Simulation summary

| crystal | space group | system | method | remark | Bader charge of La (at the transition state) [e] | magnetic moment of La (at the transition state) [μB] | relaxation volume (at the transition state) [Å³] | shortest La-N distance (at the transition state) [Å] | shortest La-Mo distance (at the transition state) [Å] |
|---|---|---|---|---|---|---|---|---|---|
| orthorhombic MoN (molybdenum nitride) | Pnma | La diffusion via vacancies, on the Mo site, paired with a V_Mo, axes b < c < a | r2SCAN | a structure wasn't relaxed in its final electronic state | 1.65 | 0.04 | 11.7 | 2.28 | 2.69 |